According to r2SCAN+rVV10, a freestanding (111)-oriented monoclinic Hf<sub>0.5</sub>Zr<sub>0.5</sub>O<sub>2</sub> (P21/c) thin film with a thickness of 5 cation layers (Hf and Zr in alternate planes, with 6 H2O taken up on each face per 49 Å² cell) (remark: not checked against measurements; some molecules are loosely bound and turn easily; sensitive to the arrangement of H; the k-mesh can miss a band edge) has an electron affinity (from the bulk band edge, face with the higher vacuum level) of 1.87 eV and an electron affinity (from the bulk band edge, face with the lower vacuum level) of 1.83 eV.
According to r2SCAN+rVV10, a freestanding (-101)-oriented monoclinic ZrO<sub>2</sub> (P21/c) thin film with a thickness of 8 cation layers (at -3% biaxial strain, bare) (remark: not checked against measurements; the k-mesh can miss a band edge) has an electron affinity (from the bulk band edge, mean of both faces) of 2.59 eV.
At the one-shot HSE06 on r2SCAN+rVV10 orbitals and geometries level, a free-standing (100) film of 8 cation layers cut from non-polar orthorhombic (Pbcn) HfO2 (indexed on a 4.9 × 5.7 × 5.2 Å cell, bare) (remark: not checked against measurements; the k-mesh can miss a band edge) shows an electron affinity (from the bulk band edge, mean of both faces) of 2.29 eV.